At the DFT (r2SCAN) level, CGeTi3(001) (Cmcm) (terminated by TiGe over Ti) shows a vacuum work function of 4.08 eV.
According to DFT (r2SCAN), Ag4Ba2In3Sn(001) (P-4m2) (terminated by a half layer of Ba over In) has a vacuum work function of 2.00 eV.